HfC/BeTe(001) metal-semiconductor junction by r²SCAN => interface energy 0.882 J/m²
Ni<sub>2</sub>Si/CdS(10-10) metal-semiconductor junction by r²SCAN => interface energy 1.73 J/m²
Sr on SiGe(001) by r²SCAN => interface energy -1.04 J/m²
Y/InP(001) metal-semiconductor junction by r²SCAN => interface energy -4.04 J/m²